According to HSEsol, a Sb-for-Sn substitution (site 1 of 4) in orthorhombic Ba-Ga-Sn compound Ba2Ga3Sn5 [No. 21] (1 in 15) has a mean density of states in a window of roughly ±0.4 eV centred on EF of 0.334 states/eV per atom. According to GW (G0W0 from r²SCAN), a Cs-for-K substitution in monoclinic potassium perrhenate [No. 15] (1 in 4) has a calculated largest Eg near the Fermi energy of 7.175 eV and a calculated E_gap (HOMO-LUMO) of 7.175 eV. According to mBEEF, tetragonal Nb-Pt-Zn compound NbPt9Zn2 [No. 123] has a mean density of states in a window of roughly ±0.4 eV centred on EF of 0.566 states/eV per atom. According to PBEsol+SOC, a Re-for-Nb substitution in hexagonal lithium niobite [No. 194] (1 in 8) (remark: doubtful) has a cell spin magnetic moment of 0.209 μ_B and a maximum local spin moment of 0.040 μ_B. According to PET-OMat-S (machine-learned potential), a neutral vacant Te site (site 5 of 5) in monoclinic Zn6SeTe5 [No. 8] (36-atom cell, from the pure elements) has a formation energy of 2.9 eV. According to DFT-PBEsol, a neutral vacant S site (site 1 of 2) in tetragonal ordered ZnS0.75Te0.25 [No. 115] (32-atom cell) has a calculated largest Eg near the Fermi energy of 0.878 eV and a calculated E_gap (HOMO-LUMO) of 0.878 eV. At the vdW-DF-cx level, the (110) surface of Mg2ZnS2Se [Cmc21] (12.0 Å film) (remark: doubtful: it includes the strain energy of another functional's geometry) shows a surface energy σ of 0.6 J/m². According to DFT-PBEsol, the (010) facet of monoclinic rhodium platinum germanide (RhPt2Ge4) [No. 12] (5.0 Å film) has a calculated VBM–CBM gap of 0.0 eV.